crystal & symmetry & system & method & remark & result \\
\hline
BN & F-43m & Ga on B's site, neutral & PBEsol & - & Ga-N bond length (4 nearest N atoms) 1.78 Å; stretching force constant between gallium and each of its 4 nearest nitrogen atoms 21.9 eV/Å² \\
an isolated pair of neutral N and Re atoms & - & lowest electronic state found, the interaction energy over the bare nuclei's repulsion & scalar-relativistic r2SCAN & not checked against measurements; lacks spin-orbit coupling, which matters here & screening function at an interatomic distance of 0.8 Å 0.0142; screening function at an interatomic distance of 0.9 Å 0.00885; screening function at an interatomic distance of 1 Å 0.00530; screening function at an interatomic distance of 1.1 Å 0.00292; screening function at an interatomic distance of 1.2 Å 0.00130; screening function at an interatomic distance of 1.3 Å 0.000189 \\